Task: estimate the HSE result for a substitutional Al impurity at the La site in hexagonal La2O3 (charge -1, spin 1/2, about Cs symmetry, nucleus: La with 7 O at 2.35 to 2.70 Å, 6.81 Å from the atom with the most spin) (remark: hardly checked against measurements for such a metal; the cell is far too small for this state; the orbital term is left out, and may be large; the isotropic part lacks core polarization).
Answer: principal ¹³⁹La hyperfine coupling of smallest magnitude 13.1 MHz, principal ¹³⁹La hyperfine coupling of second-largest magnitude 13.7 MHz and ¹³⁹La A-tensor principal component (largest in magnitude) 14.0 MHz

Task: estimate the HSE result for La on Hf's site next to a vacancy of O in monoclinic HfO2 in P21/c (charge -2, spin 1/2, on the O site with 3 Hf at a mean 2.08 Å, about C1 symmetry, nucleus: La with 7 O at 2.25 to 3.15 Å, part of the defect, 3.49 Å from the atom with the most spin) (remark: hardly checked against measurements for such a metal; the isotropic part lacks core polarization).
Answer: principal ¹³⁹La hyperfine coupling of smallest magnitude -17.3 MHz, principal ¹³⁹La hyperfine coupling of second-largest magnitude -32.0 MHz and ¹³⁹La A-tensor principal component (largest in magnitude) -38.2 MHz